Computed values

formula & symmetry & case & method & remark & result \\
\hline
LaBS3 & P2_1/m & - & LAK & - & m_h* (harmonic average over directions) 0.595 m0 \\
HfZrTiS6 & Cm & 2D sheet, number of layers: 1 & HSE12s & - & calculated min. direct gap 1.636 eV \\
Pb7S5Se2 & P-1 & - & PBEsol & doubtful: it relaxed to a cell whose proportions differ from the given one's by over 8% & average volume per atom 26.5 A^3/atom \\
HfZrAg2 & Cmm2 & - & r2SCAN & - & bulk elastic modulus 121 GPa \\
IrRh2NiAl4 & R-3m & - & PBEsol & - & average volume per atom 12.9 A^3/atom \\
YFeIn5 & P4/mmm & neutral interstitial boron (B_i), 28 atoms per supercell & BLYP & - & density of states N(E) averaged over approximately E_F ± 0.4 eV 0.481 states/eV per atom; spin polarisation near the Fermi level -2.69 %; net spin magnetisation per cell 0.185 μB; maximum atom-resolved spin moment 1.989 μB \\
ordered Ba2As0.5P0.5(101) slab & P4/mmm & 17.6 Å thick film & MS-PBEl & - & work function Φ 1.80 eV \\
Sr2MgBi2 & Cmc2_1 & - & HSE06 & - & average volume per atom 35.9 A^3/atom \\